## AgZr₆Al (space group P4/mmm)
GGA-PBEsol results
calculated density: 6.953 g/cc
average nearest-neighbor distance: 3.050 Å
a: 4.335 Å
lattice constant c: 8.669 Å
mean bond length between the Ag site and its 12 nearest neighbours: 3.079 Å

## HfSnSe₂Te₂ (space group P-3m1)
r2SCAN+D3(BJ) results
E_form: -0.71 eV/atom